First-principles data

At the DFT (r2SCAN) level, Ti₆RuTe₂ in P6̄2m shows an interband ε2 at 0.5 eV of 51, an interband ε2 at 0.75 eV of 46, an interband ε2 at 1 eV of 46, an interband ε2 at 1.25 eV of 34, an interband ε2 at 1.5 eV of 28 and an interband ε2 at 2 eV of 22.
According to DFT (r2SCAN), Ba2Pd3Zn in Pmm2 has an interband ε2 at 3 eV of 9.6 and an interband ε2 at 5 eV of 4.0.
At the DFT (r2SCAN) level, Sr₅Rh₂Ag in I4/mcm shows an interband ε2 at 3 eV of 7.1 and an interband ε2 at 5 eV of 2.3.
According to DFT (r2SCAN), MgZnAl₄ in Cmc2₁ has an interband ε2 at 0.5 eV of 153, an interband ε2 at 0.75 eV of 82, an interband ε2 at 1 eV of 45, an interband ε2 at 1.25 eV of 29, an interband ε2 at 1.5 eV of 26 and an interband ε2 at 2 eV of 28.
At the r2SCAN+rVV10 level, La₃P₂Te in Immm shows an interband ε2 at 3 eV of 7.2 and an interband ε2 at 5 eV of 8.1.
At the DFT (r2SCAN) level, YAuAl in Pnma shows an interband ε2 at 3 eV of 9.1 and an interband ε2 at 5 eV of 8.3.
According to DFT (r2SCAN), YMo₃B₇ in Pnma has an interband ε2 at 0.5 eV of 63, an interband ε2 at 0.75 eV of 39, an interband ε2 at 1 eV of 33, an interband ε2 at 1.25 eV of 28, an interband ε2 at 1.5 eV of 31 and an interband ε2 at 2 eV of 23.
According to DFT (r2SCAN), SrCaAu₂ in Amm2 has an interband ε2 at 0.5 eV of 31, an interband ε2 at 0.75 eV of 35, an interband ε2 at 1 eV of 27, an interband ε2 at 1.25 eV of 17, an interband ε2 at 1.5 eV of 12 and an interband ε2 at 2 eV of 5.9.